DFT results

Task: estimate the r2SCAN result for Th5OsAs4 in P4/nmm (substrate: MgO(001)).
Answer: ε_misfit on MgO(001) (best simple lattice match) 0.9 %, lattice mismatch strain on MgO(001) (best symmetry-preserving match) 0.9 %, in-plane strain for the best simple symmetry-conserving match to (001)-oriented MgO 0.9 % and MCIA on MgO(001) (mismatch ≤ 2%) 18 Å²